First-principles data

Calculations on the elementary step Co(CH2CHCH2)(CO)* + * → Co(CH2CHCH2)* + CO* on Co(0001) with optB88-vdW//rev-vdW-DF2 (remark: this method puts whole depositions too far uphill) yield a reaction energy at infinite separation of the adsorbed species of 0.09 eV.
With r2SCAN+rVV10, we obtain for one Mo atom on free-standing monolayer 1H-MoS2 with O in place of both S atoms of one column (at the transition state for passing through) a distance from the sheet's mid-plane of 0.12 Å, a Bader charge on the Mo atom of 1.16 e, a μ_Mo (Hirshfeld) of 0.00 μ_B, a total spin magnetic moment of 0 μ_B, a distance of closest approach between Mo and O atoms of 2.01 Å and a nearest-neighbour Mo-Mo distance of 2.19 Å.
Calculations on an O atom (bonded to 2 In and 1 Ga at 1.80 to 2.24 Å) in amorphous phase of In-Ga-Zn-O with 1:3:2 cation stoichiometry (pristine structure from quench run 4) with LAK on r2SCAN geometries (remark: such values missed their lab check; a learned potential made the glass) yield a C_Q(¹⁷O) of 5.00 MHz.
Calculations on B1 TiC (crystal structure from r2SCAN) with r2SCAN yield a specific Sharvin conductance, (001) plane of 0.303 ×10¹⁵ S/m², a specific Sharvin conductance, (110) plane of 0.319 ×10¹⁵ S/m² and a specific Sharvin conductance, (111) plane of 0.333 ×10¹⁵ S/m².